First-principles data

PBE gives a neutral Mo vacancy in WMo (space group P4/mmm) (under +0.75% of biaxial strain in the (001) plane, 32-atom cell) a DOS near E_F (about ±0.4 eV) of 0.530 states/eV per atom.
AM05 gives a Se dopant on a P site in tetragonal Sc2PCl3 (space group P4/mmm) (1/4 substitution) a DOS near E_F (about ±0.4 eV) of 0.228 states/eV per atom.
PBE gives trigonal HfNbCN (space group P3m1) a DOS near E_F (about ±0.4 eV) of 0.195 states/eV per atom.
r²SCAN predicts that hexagonal AcN (space group P63mc) has a DOS near E_F (about ±0.4 eV) of 0.049 states/eV per atom.
optB88-vdW predicts that a neutral Si antisite on the W site in orthorhombic W2MoSi6 (space group Fmmm) (periodic cell with 27 atoms) has a DOS near E_F (about ±0.4 eV) of 0.233 states/eV per atom.
PBE predicts that a neutral Pd vacancy in delafossite PdCoO2 (space group R-3m) (28-atom cell) (remark: doubtful) has a DOS near E_F (about ±0.4 eV) of 0.454 states/eV per atom.
PBEsol gives a neutral N vacancy in TiHf2C2N (space group I4mm) (30-atom cell) a DOS near E_F (about ±0.4 eV) of 0.228 states/eV per atom.
optB88-vdW gives orthorhombic TaWMo2Se8 (space group Pmm2) (remark: doubtful) a DOS near E_F (about ±0.4 eV) of 0.274 states/eV per atom.
PBE predicts that an isolated sheet of TaSe2 (remark: doubtful) has a DOS near E_F (about ±0.4 eV) of 0.646 states/eV per atom.
r2SCAN+D3(BJ) gives trigonal YBr (space group P-3m1) a DOS near E_F (about ±0.4 eV) of 0.982 states/eV per atom.
PBE gives spinel FeCo2O4 a DOS near E_F (about ±0.4 eV) of 0.491 states/eV per atom, a spin polarization near E_F of -82.45 % and a maximum local spin moment of 3.193 μ_B.
PW91 predicts that a neutral Si antisite on the Co site (site 2 of 2) in orthorhombic TiVCo2Si2 (space group Pmn21) (periodic cell with 24 atoms) has a DOS near E_F (about ±0.4 eV) of 0.739 states/eV per atom.
PBEsol predicts that tetragonal LiAlSi (space group P4/nmm) has a DOS near E_F (about ±0.4 eV) of 0.187 states/eV per atom.
PBEsol gives a neutral missing Pd atom in tetragonal Pd2Si (space group I4/mmm) (biaxial ε_∥ = +1.5% on (001), 24 atoms/cell) a DOS near E_F (about ±0.4 eV) of 0.432 states/eV per atom.
PBEsol predicts that a Na dopant on a Sc site in orthorhombic MgScGe2 (space group Amm2) (25% Na substitution) has a DOS near E_F (about ±0.4 eV) of 0.416 states/eV per atom.
PBE predicts that a Zr dopant on a Hf site (next to 6 N) in rhombohedral Hf3TaC2N2 (space group R-3m) (1/12 substitution) has a DOS near E_F (about ±0.4 eV) of 0.285 states/eV per atom.